Computed values

crystal; symmetry; system; functional; remark; E_surf [J/m2]; experiment
(10-10) layered hexagonal AlN surface; P6₃/mmc, no. 194; film 5.7 angstroms in thickness; PBE+D3(BJ); doubtful: it includes the strain energy of another functional's geometry; 2.26; -
AgAl3; C2/m; (001) surface, 14.9 Å film; DFT-PBE; -; 0.76; -
bct Sn; I4/mmm; (110) surface, 15.1 Å film; DFT (LDA); doubtful; 0.51; Sn (I41/amd): mean surface energy = 0.673 J/m² (at melting point, in vacuum, zero creep)
CdZnSSe; P3m1; (11-20) surface, 4.1 Å film; MACE-MPA-0 (machine-learned potential); -; 0.23; -
(100) Co₂HfSi₂ surface; I4/mmm, no. 139; film 7.4 angstroms in thickness; DFT-PBEsol; -; 2.89; -
LiAlO2; P41212; (001) surface, 4.7 Å film; DFT-PBE; -; 1.53; -
(11-20) ordered In₀.₅Ga₀.₅As₀.₅Sb₀.₅ surface; P3m1, no. 156; film 8.6 angstroms in thickness; AM05; doubtful: it includes the strain energy of another functional's geometry; 0.27; -
(110) ordered W₀.₅Mo₀.₅Si₂ surface; Cmme, no. 67; film 7.8 angstroms in thickness; DFT (r2SCAN); doubtful: it includes the strain energy of another functional's geometry; 2.61; -
(100) HfTi₂ surface; C2/m, no. 12; film 5.3 angstroms in thickness; MACE-MPA-0 (machine-learned potential); -; 1.90; -
(100) Te surface; Cmmm, no. 65; film 9.0 angstroms in thickness; DFT (r2SCAN); doubtful: it includes the strain energy of another functional's geometry; 0.27; -
(11-20) δ-WN surface; -; film 8.6 angstroms in thickness; DFT-PBE; -; 1.68; -
(10-10) MoC surface; P6₃/mmc, no. 194; film 5.0 angstroms in thickness; DFT-PBE; -; 2.29; -
TiNiSi2; Pmn21; (100) surface, 5.7 Å film; vdW-DF2; doubtful: it includes the strain energy of another functional's geometry; 1.00; -
(110) ordered SnS₁.₅Se₀.₅ surface; Imm2, no. 44; film 15.7 angstroms in thickness; DFT-PBEsol; -; 0.36; -
TaNbC2; P-6m2; (11-20) surface, 11.0 Å film; DFT-PBE; doubtful: it includes the strain energy of another functional's geometry; 2.26; -
TaNbAsP; Imm2; (010) surface, 3.4 Å film; PET-OMat-S (machine-learned potential); -; 1.80; -
(10-11) hcp Al surface; P6₃/mmc, no. 194; film 10.9 angstroms in thickness; MEAM (force field); -; 0.72; Al (Fm-3m): mean surface energy = 1.1 J/m² (300 K, approximate)
(100) Pb₃CdTe₄ surface; C2/m, no. 12; film 7.3 angstroms in thickness; DFT-PBE; doubtful: it includes the strain energy of another functional's geometry; 0.36; -
In; I4/mmm; (100) surface, 10.1 Å film; WC; doubtful: it includes the strain energy of another functional's geometry; 0.51; In (I4/mmm): mean surface energy = 0.674 J/m² (high temperature, near melting point)
(10-10) wurtzite MgTe surface; -; film 4.0 angstroms in thickness; DFT-PBEsol; -; 0.30; -
(11-20) RbLi₄La surface; P6/mmm, no. 191; film 7.8 angstroms in thickness; AM05; -; 0.35; -
(11-20) ordered Cd₀.₅Hg₀.₅S₀.₅Te₀.₅ surface; R3m, no. 160; film 4.4 angstroms in thickness; PET-OMat-S (machine-learned potential); -; 0.09; -
(110) B2 CoAl surface; Pm-3m, no. 221; film 3.9 angstroms in thickness; DFT (LDA); -; 2.66; -
(100) Co2Si-type Ni₂Ge surface; -; film 7.7 angstroms in thickness; MACE-MPA-0 (machine-learned potential); -; 1.31; -